Simulation summary

TiSiC2 [P63mc] was studied in PET-OMAD-S (machine-learned potential), where its volume per atom equals 11.6 Å3/atom.
Fe3CoNi2 [C2/m] was studied in SevenNet-0 (machine-learned potential), where its bulk modulus equals 145 GPa.